DFT results

Formula  Space group  Theory  Volume [Å3/atom]
Hg4Se3Te3Zn2  Pm  DFT (PBEsol)  29
SnSiO4  P-421m  r2SCAN meta-GGA  10